[r2SCAN] sulvanite-type Cu3VTe4 (P-43m), (211) surface (remark: may be polar): surface energy σ = 0.55 J/m²
[PBEsol] Sr3NiCu2 (Cmcm), (041) surface, no spin: surface energy σ = 0.48 J/m²